Calculated properties

Compound  Symmetry  System  Theory  Remark  ¹⁷⁷Hf Fermi contact hyperfine interaction [MHz]  Dipolar ¹⁷⁷Hf hyperfine coupling constant T (A∥ = a_iso + 2T) [MHz]
HfO2  Pca21  La on Hf's site next to Y on Hf's site, charge -1, spin 1/2, about C1 symmetry, nucleus: Hf with 7 O at 2.04 to 2.23 Å, 3.02 Å from the atom with the most spin  DD-PBE0 on HSE06 geometries  this charge is never the stable one; the electron may be partly the host's own; the isotropic part lacks core polarization  -6.37  -0.27